First-principles data

bare Ru(0001), reaction [C2H3O2]* + HfCp(OMe)3 → OMe* + [C2H3O2]Hf(C5H5)(OMe)2* (HfCp(OMe)3 = (cyclopentadienyl)trimethoxohafnium) at a full inhibitor layer of acetic acid (bound by AcOH → C2H3O2* + ½ H2; 7.6 per nm²), less one molecule per cell,, 1.57 nm² cell
functional: rev-vdW-DF2//r2SCAN+rVV10
remark: not checked against measurements
reaction energy (from the separated reactants to the adsorbed products): 0.20 eV